Simulation summary

compound; space group; system; functional; remark; result
θ-CuAl2; I4/mcm; In on Al's site; PBEsol; not checked against measurements; "formation energy change ΔE_form for a -1.5% hydrostatic change in cell volume 76 meV; formation energy change ΔE_form for a +1.5% hydrostatic change in cell volume -73 meV; strain-induced change in formation energy, (001) biaxial strain of -2% 144 meV; strain-induced change in formation energy, (001) biaxial strain of +2% -128 meV; ΔEf at -1% strain under uniaxial stress along [100] 23 meV; ΔEf at +1% strain under uniaxial stress along [100] -22 meV"
rhombohedral perovskite LaAlO3; -; missing La atom, in its lowest form at each charge; HSE06; "rough, as the host's stress is far from linear; the supercell may bias an open shell's anisotropy; not checked against measurements"; "variation in defect formation energy with Fermi level at the top of the valence band, charge state -1, isotropic volume change of -1.5% -2 meV; variation in defect formation energy with Fermi level at the top of the valence band, charge state -1, isotropic volume change of +1.5% -6 meV; change in defect formation energy at +2% biaxial strain in the (001) plane for charge state -1, with the Fermi level at the VBM -107 meV; change in defect formation energy at -1% strain under uniaxial stress along [100] for charge state -1, most favorable orientation, Fermi level at the VBM -101 meV; change in defect formation energy at +1% strain under uniaxial stress along [100] for charge state -1, most favorable orientation, Fermi level at the VBM -24 meV"
monoclinic ZrO2; -; Ge substituting for Zr paired with a missing O atom, in its lowest form at each charge; HSE06; "the supercell may bias an open shell's anisotropy; not checked against measurements"; "variation in defect formation energy with Fermi level at the top of the valence band, charge state -1, isotropic volume change of -1.5% 71 meV; variation in defect formation energy with Fermi level at the top of the valence band, charge state -1, isotropic volume change of +1.5% -60 meV; change in defect formation energy at -2% biaxial strain in the (001) plane for charge state -1, with the Fermi level at the VBM 121 meV; change in defect formation energy at +2% biaxial strain in the (001) plane for charge state -1, with the Fermi level at the VBM -192 meV; formation energy change ΔE_form at the VBM for defect charge -1 (uniaxial stress ∥ [100], -1% strain) 64 meV; formation energy change ΔE_form at the VBM for defect charge -1 (uniaxial stress ∥ [100], +1% strain) -68 meV"
wurtzite AlN; P6_3mc; Y substituting for Al paired with the H interstitial, in its lowest form at each charge; HSE06; not checked against measurements; "variation in defect formation energy with Fermi level at the top of the valence band, charge state -1, isotropic volume change of -1.5% 324 meV; variation in defect formation energy with Fermi level at the top of the valence band, charge state -1, isotropic volume change of +1.5% -317 meV; change in defect formation energy at -2% biaxial strain in the (001) plane for charge state -1, with the Fermi level at the VBM 821 meV; change in defect formation energy at +2% biaxial strain in the (001) plane for charge state -1, with the Fermi level at the VBM -865 meV; change in defect formation energy at -1% strain under uniaxial stress along [100] for charge state -1, most favorable orientation, Fermi level at the VBM 113 meV; change in defect formation energy at +1% strain under uniaxial stress along [100] for charge state -1, most favorable orientation, Fermi level at the VBM -176 meV"
sapphire (Al2O3); -; missing O atom, in its lowest form at each charge; HSE06; not checked against measurements; "variation in defect formation energy with Fermi level at the top of the valence band, charge state +2, isotropic volume change of -1.5% 93 meV; variation in defect formation energy with Fermi level at the top of the valence band, charge state +2, isotropic volume change of +1.5% -97 meV; change in defect formation energy at -2% biaxial strain in the (001) plane for charge state +2, with the Fermi level at the VBM 287 meV; change in defect formation energy at +2% biaxial strain in the (001) plane for charge state +2, with the Fermi level at the VBM 73 meV; change in defect formation energy at -1% strain under uniaxial stress along [100] for charge state +2, most favorable orientation, Fermi level at the VBM 51 meV; change in defect formation energy at +1% strain under uniaxial stress along [100] for charge state +2, most favorable orientation, Fermi level at the VBM 5 meV"
4H-SiC; P6_3mc; O substituting for C paired with a missing C atom, in its lowest form at each charge; HSE06; not checked against measurements; "variation in defect formation energy with Fermi level at the top of the valence band, charge state +2, isotropic volume change of -1.5% -43 meV; variation in defect formation energy with Fermi level at the top of the valence band, charge state +2, isotropic volume change of +1.5% 31 meV; change in defect formation energy at -2% biaxial strain in the (001) plane for charge state +2, with the Fermi level at the VBM -561 meV; change in defect formation energy at +2% biaxial strain in the (001) plane for charge state +2, with the Fermi level at the VBM 699 meV; change in defect formation energy at -1% strain under uniaxial stress along [100] for charge state +2, most favorable orientation, Fermi level at the VBM -21 meV; change in defect formation energy at +1% strain under uniaxial stress along [100] for charge state +2, most favorable orientation, Fermi level at the VBM 137 meV"
BN; F-43m; Si substituting for B paired with the H interstitial, in its lowest form at each charge; HSE06; not checked against measurements; "change in defect formation energy at -1.5% volumetric strain under hydrostatic deformation, charge state 0 367 meV; change in defect formation energy at +1.5% volumetric strain under hydrostatic deformation, charge state 0 -357 meV; formation energy relative to the unstrained crystal at -2% biaxial strain in the (001) plane, most stable orientation, defect charge 0 776 meV; formation energy relative to the unstrained crystal at +2% biaxial strain in the (001) plane, most stable orientation, defect charge 0 -729 meV; E_form(ε = -1%) − E_form(ε = 0), uniaxial σ ∥ [110], q = 0, lowest-energy orientation 163 meV; E_form(ε = +1%) − E_form(ε = 0), uniaxial σ ∥ [110], q = 0, lowest-energy orientation -216 meV"
cubic Sc2O3; Ia-3; vacancy of O next to a vacancy of Sc, in its lowest form at each charge; HSE06; "the supercell may bias an open shell's anisotropy; not checked against measurements"; "variation in defect formation energy with Fermi level at the top of the valence band, charge state -2, isotropic volume change of -1.5% 110 meV; variation in defect formation energy with Fermi level at the top of the valence band, charge state -2, isotropic volume change of +1.5% -128 meV; ΔEf at -2% biaxial strain in the (001) plane, lowest-energy defect orientation, q = -2, EF = E_VBM -77 meV; ΔEf at +2% biaxial strain in the (001) plane, lowest-energy defect orientation, q = -2, EF = E_VBM -473 meV; change in defect formation energy at -1% strain under uniaxial stress along [110] for charge state -2, most favorable orientation, Fermi level at the VBM -39 meV; change in defect formation energy at +1% strain under uniaxial stress along [110] for charge state -2, most favorable orientation, Fermi level at the VBM -104 meV"
diamond cubic Si; -; substitutional N, in its lowest form at each charge; HSE06; -; "variation in defect formation energy with Fermi level at the top of the valence band, charge state +1, isotropic volume change of -1.5% -248 meV; variation in defect formation energy with Fermi level at the top of the valence band, charge state +1, isotropic volume change of +1.5% 237 meV; ΔEf at -2% biaxial strain in the (001) plane, lowest-energy defect orientation, q = +1, EF = E_VBM -336 meV; ΔEf at +2% biaxial strain in the (001) plane, lowest-energy defect orientation, q = +1, EF = E_VBM 550 meV; change in defect formation energy at -1% strain under uniaxial stress along [110] for charge state +1, most favorable orientation, Fermi level at the VBM -23 meV; change in defect formation energy at +1% strain under uniaxial stress along [110] for charge state +1, most favorable orientation, Fermi level at the VBM 132 meV"
zincite (ZnO); -; Cu substituting for Zn paired with a missing Zn atom, in its lowest form at each charge; HSE06; not checked against measurements; "variation in defect formation energy with Fermi level at the top of the valence band, charge state -2, isotropic volume change of -1.5% 13 meV; variation in defect formation energy with Fermi level at the top of the valence band, charge state -2, isotropic volume change of +1.5% -31 meV; change in defect formation energy at -2% biaxial strain in the (001) plane for charge state -2, with the Fermi level at the VBM -24 meV; change in defect formation energy at +2% biaxial strain in the (001) plane for charge state -2, with the Fermi level at the VBM -88 meV; change in defect formation energy at -1% strain under uniaxial stress along [100] for charge state -2, most favorable orientation, Fermi level at the VBM -36 meV; change in defect formation energy at +1% strain under uniaxial stress along [100] for charge state -2, most favorable orientation, Fermi level at the VBM -49 meV"
diamond-cubic Ge; Fd-3m; substitutional Cu, in its lowest form at each charge; HSE06; -; "variation in defect formation energy with Fermi level at the top of the valence band, charge state -2, isotropic volume change of -1.5% -9 meV; variation in defect formation energy with Fermi level at the top of the valence band, charge state -2, isotropic volume change of +1.5% 5 meV; ΔEf at -2% biaxial strain in the (001) plane, lowest-energy defect orientation, q = -2, EF = E_VBM -310 meV; ΔEf at +2% biaxial strain in the (001) plane, lowest-energy defect orientation, q = -2, EF = E_VBM -483 meV; change in defect formation energy at +1% strain under uniaxial stress along [110] for charge state -2, most favorable orientation, Fermi level at the VBM -118 meV"
cubic diamond (C); -; divacancy (V2), in its lowest form at each charge; HSE06; -; "variation in defect formation energy with Fermi level at the top of the valence band, charge state -2, isotropic volume change of -1.5% -15 meV; variation in defect formation energy with Fermi level at the top of the valence band, charge state -2, isotropic volume change of +1.5% -6 meV; ΔEf at -2% biaxial strain in the (001) plane, lowest-energy defect orientation, q = -2, EF = E_VBM -423 meV; ΔEf at +2% biaxial strain in the (001) plane, lowest-energy defect orientation, q = -2, EF = E_VBM -610 meV; change in defect formation energy at -1% strain under uniaxial stress along [110] for charge state -2, most favorable orientation, Fermi level at the VBM -130 meV; change in defect formation energy at +1% strain under uniaxial stress along [110] for charge state -2, most favorable orientation, Fermi level at the VBM -151 meV"
rutile GeO2; -; Co substituting for Ge, in its lowest form at each charge; HSE06; not checked against measurements; "variation in defect formation energy with Fermi level at the top of the valence band, charge state -1, isotropic volume change of -1.5% -6 meV; variation in defect formation energy with Fermi level at the top of the valence band, charge state -1, isotropic volume change of +1.5% 2 meV; change in defect formation energy at -2% biaxial strain in the (001) plane for charge state -1, with the Fermi level at the VBM -12 meV; change in defect formation energy at +2% biaxial strain in the (001) plane for charge state -1, with the Fermi level at the VBM 19 meV; formation energy change ΔE_form at the VBM for defect charge -1 (uniaxial stress ∥ [100], -1% strain) 4 meV; formation energy change ΔE_form at the VBM for defect charge -1 (uniaxial stress ∥ [100], +1% strain) 8 meV"
InGaZnO4; P2/m; Ga on Zn's site next to Zn on Ga's site, with its cations ordered, in its lowest form at each charge; HSE06; "the supercell may bias an open shell's anisotropy; not checked against measurements"; "variation in defect formation energy with Fermi level at the top of the valence band, charge state +1, isotropic volume change of -1.5% 64 meV; variation in defect formation energy with Fermi level at the top of the valence band, charge state +1, isotropic volume change of +1.5% -69 meV; change in defect formation energy at -2% biaxial strain in the (001) plane for charge state +1, with the Fermi level at the VBM -131 meV; change in defect formation energy at +2% biaxial strain in the (001) plane for charge state +1, with the Fermi level at the VBM 89 meV; formation energy change ΔE_form at the VBM for defect charge +1 (uniaxial stress ∥ [100], -1% strain) -14 meV; formation energy change ΔE_form at the VBM for defect charge +1 (uniaxial stress ∥ [100], +1% strain) 12 meV"
MgO; Fm-3m; B substituting for Mg paired with a missing O atom, in its lowest form at each charge; HSE06; "the supercell may bias an open shell's anisotropy; not checked against measurements"; "variation in defect formation energy with Fermi level at the top of the valence band, charge state +2, isotropic volume change of -1.5% 87 meV; variation in defect formation energy with Fermi level at the top of the valence band, charge state +2, isotropic volume change of +1.5% -96 meV; ΔEf at -2% biaxial strain in the (001) plane, lowest-energy defect orientation, q = +2, EF = E_VBM 171 meV; ΔEf at +2% biaxial strain in the (001) plane, lowest-energy defect orientation, q = +2, EF = E_VBM -225 meV; change in defect formation energy at -1% strain under uniaxial stress along [110] for charge state +2, most favorable orientation, Fermi level at the VBM 69 meV; change in defect formation energy at +1% strain under uniaxial stress along [110] for charge state +2, most favorable orientation, Fermi level at the VBM 8 meV"
β-Si3N4; P6_3/m; C substituting for Si paired with the H interstitial, in its lowest form at each charge; HSE06; not checked against measurements; "variation in defect formation energy with Fermi level at the top of the valence band, charge state +1, isotropic volume change of -1.5% -77 meV; variation in defect formation energy with Fermi level at the top of the valence band, charge state +1, isotropic volume change of +1.5% 66 meV; change in defect formation energy at -2% biaxial strain in the (001) plane for charge state +1, with the Fermi level at the VBM 100 meV; change in defect formation energy at +2% biaxial strain in the (001) plane for charge state +1, with the Fermi level at the VBM -211 meV; change in defect formation energy at -1% strain under uniaxial stress along [100] for charge state +1, most favorable orientation, Fermi level at the VBM -75 meV; change in defect formation energy at +1% strain under uniaxial stress along [100] for charge state +1, most favorable orientation, Fermi level at the VBM -78 meV"
wurtzite GaN; P63mc; vacancy of Ga, in its lowest form at each charge; HSE06; "the spin is unsure; not checked against measurements"; "change in defect formation energy at -1.5% volumetric strain under hydrostatic deformation, charge state 0 50 meV; change in defect formation energy at +1.5% volumetric strain under hydrostatic deformation, charge state 0 -65 meV; formation enthalpy change of the defect in charge state 0 with -2% equibiaxial strain in the (001) plane 42 meV; formation enthalpy change of the defect in charge state 0 with +2% equibiaxial strain in the (001) plane -179 meV; E_form(ε = -1%) − E_form(ε = 0), uniaxial σ ∥ [100], q = 0, lowest-energy orientation 13 meV; E_form(ε = +1%) − E_form(ε = 0), uniaxial σ ∥ [100], q = 0, lowest-energy orientation -26 meV"
B2 RuAl; Pm-3m; Be substituting for Al; PBEsol; not checked against measurements; "formation energy change ΔE_form for a -1.5% hydrostatic change in cell volume -97 meV; formation energy change ΔE_form for a +1.5% hydrostatic change in cell volume 92 meV; strain-induced change in formation energy, (001) biaxial strain of -2% -151 meV; strain-induced change in formation energy, (001) biaxial strain of +2% 114 meV; ΔEf at -1% strain under uniaxial stress along [100] -24 meV; ΔEf at +1% strain under uniaxial stress along [100] 21 meV"
sinoite (Si2N2O); -; antisite N on the O sublattice, in its lowest form at each charge; HSE06; not checked against measurements; "variation in defect formation energy with Fermi level at the top of the valence band, charge state -1, isotropic volume change of -1.5% 58 meV; variation in defect formation energy with Fermi level at the top of the valence band, charge state -1, isotropic volume change of +1.5% -52 meV; change in defect formation energy at -2% biaxial strain in the (001) plane for charge state -1, with the Fermi level at the VBM 226 meV; change in defect formation energy at +2% biaxial strain in the (001) plane for charge state -1, with the Fermi level at the VBM -184 meV; formation energy change ΔE_form at the VBM for defect charge -1 (uniaxial stress ∥ [100], -1% strain) 90 meV; formation energy change ΔE_form at the VBM for defect charge -1 (uniaxial stress ∥ [100], +1% strain) -92 meV"
ZB GaAs; -; N substituting for As paired with a missing As atom, in its lowest form at each charge; HSE06; -; "variation in defect formation energy with Fermi level at the top of the valence band, charge state +3, isotropic volume change of -1.5% -34 meV; variation in defect formation energy with Fermi level at the top of the valence band, charge state +3, isotropic volume change of +1.5% 26 meV; ΔEf at +2% biaxial strain in the (001) plane, lowest-energy defect orientation, q = +3, EF = E_VBM 323 meV; change in defect formation energy at +1% strain under uniaxial stress along [110] for charge state +3, most favorable orientation, Fermi level at the VBM 58 meV"
monoclinic HfO2; P21/c; As on Hf's site, in its lowest form at each charge; HSE06; not checked against measurements; "variation in defect formation energy with Fermi level at the top of the valence band, charge state +1, isotropic volume change of -1.5% -84 meV; variation in defect formation energy with Fermi level at the top of the valence band, charge state +1, isotropic volume change of +1.5% 69 meV; change in defect formation energy at -2% biaxial strain in the (001) plane for charge state +1, with the Fermi level at the VBM -606 meV; change in defect formation energy at +2% biaxial strain in the (001) plane for charge state +1, with the Fermi level at the VBM 363 meV; formation energy change ΔE_form at the VBM for defect charge +1 (uniaxial stress ∥ [100], -1% strain) -73 meV; formation energy change ΔE_form at the VBM for defect charge +1 (uniaxial stress ∥ [100], +1% strain) 72 meV"
bixbyite In2O3; Ia-3; Zn substituting for In, in its lowest form at each charge; HSE06; not checked against measurements; "variation in defect formation energy with Fermi level at the top of the valence band, charge state -1, isotropic volume change of -1.5% -52 meV; variation in defect formation energy with Fermi level at the top of the valence band, charge state -1, isotropic volume change of +1.5% 45 meV; ΔEf at -2% biaxial strain in the (001) plane, lowest-energy defect orientation, q = -1, EF = E_VBM -118 meV; ΔEf at +2% biaxial strain in the (001) plane, lowest-energy defect orientation, q = -1, EF = E_VBM 20 meV; change in defect formation energy at -1% strain under uniaxial stress along [110] for charge state -1, most favorable orientation, Fermi level at the VBM -22 meV; change in defect formation energy at +1% strain under uniaxial stress along [110] for charge state -1, most favorable orientation, Fermi level at the VBM 3 meV"
alpha-quartz SiO2; P3221; B on Si's site next to P on Si's site, in its lowest form at each charge; HSE06; not checked against measurements; "change in defect formation energy at -1.5% volumetric strain under hydrostatic deformation, charge state 0 -47 meV; change in defect formation energy at +1.5% volumetric strain under hydrostatic deformation, charge state 0 45 meV; formation enthalpy change of the defect in charge state 0 with -2% equibiaxial strain in the (001) plane -129 meV; formation enthalpy change of the defect in charge state 0 with +2% equibiaxial strain in the (001) plane 104 meV; E_form(ε = -1%) − E_form(ε = 0), uniaxial σ ∥ [100], q = 0, lowest-energy orientation -39 meV; E_form(ε = +1%) − E_form(ε = 0), uniaxial σ ∥ [100], q = 0, lowest-energy orientation 10 meV"
zinc-blende InP; F-43m; O on P's site, in its lowest form at each charge; HSE06; -; "change in defect formation energy at -1.5% volumetric strain under hydrostatic deformation, charge state 0 -128 meV; change in defect formation energy at +1.5% volumetric strain under hydrostatic deformation, charge state 0 120 meV; formation enthalpy change of the defect in charge state 0 with -2% equibiaxial strain in the (001) plane -175 meV; formation enthalpy change of the defect in charge state 0 with +2% equibiaxial strain in the (001) plane 136 meV; strain-induced shift in formation energy for charge state q = 0, uniaxial stress along [110], ε = -1% -40 meV; strain-induced shift in formation energy for charge state q = 0, uniaxial stress along [110], ε = +1% 36 meV"
HfZrO4; Pc; Si substituting for Hf paired with the H interstitial, an ordered alloy, in its lowest form at each charge; HSE06; not checked against measurements; "variation in defect formation energy with Fermi level at the top of the valence band, charge state -1, isotropic volume change of -1.5% 153 meV; variation in defect formation energy with Fermi level at the top of the valence band, charge state -1, isotropic volume change of +1.5% -151 meV; change in defect formation energy at -2% biaxial strain in the (001) plane for charge state -1, with the Fermi level at the VBM 274 meV; change in defect formation energy at +2% biaxial strain in the (001) plane for charge state -1, with the Fermi level at the VBM -358 meV; formation energy change ΔE_form at the VBM for defect charge -1 (uniaxial stress ∥ [100], -1% strain) 28 meV; formation energy change ΔE_form at the VBM for defect charge -1 (uniaxial stress ∥ [100], +1% strain) -34 meV"
zinc-blende SiGe; F-43m; interstitial O next to interstitial O, an ordered alloy, in its lowest form at each charge; HSE06; not checked against measurements; "change in defect formation energy at -1.5% volumetric strain under hydrostatic deformation, charge state 0 166 meV; change in defect formation energy at +1.5% volumetric strain under hydrostatic deformation, charge state 0 -164 meV; formation energy relative to the unstrained crystal at -2% biaxial strain in the (001) plane, most stable orientation, defect charge 0 278 meV; formation energy relative to the unstrained crystal at +2% biaxial strain in the (001) plane, most stable orientation, defect charge 0 -285 meV; E_form(ε = -1%) − E_form(ε = 0), uniaxial σ ∥ [110], q = 0, lowest-energy orientation 7 meV; E_form(ε = +1%) − E_form(ε = 0), uniaxial σ ∥ [110], q = 0, lowest-energy orientation -131 meV"
cubic Y2O3; Ia-3; N substituting for O paired with the H interstitial, in its lowest form at each charge; HSE06; "the pair may not be bound; not checked against measurements"; "variation in defect formation energy with Fermi level at the top of the valence band, charge state -2, isotropic volume change of -1.5% 118 meV; variation in defect formation energy with Fermi level at the top of the valence band, charge state -2, isotropic volume change of +1.5% -117 meV; ΔEf at -2% biaxial strain in the (001) plane, lowest-energy defect orientation, q = -2, EF = E_VBM 107 meV; ΔEf at +2% biaxial strain in the (001) plane, lowest-energy defect orientation, q = -2, EF = E_VBM -257 meV; change in defect formation energy at -1% strain under uniaxial stress along [110] for charge state -2, most favorable orientation, Fermi level at the VBM 1 meV; change in defect formation energy at +1% strain under uniaxial stress along [110] for charge state -2, most favorable orientation, Fermi level at the VBM -66 meV"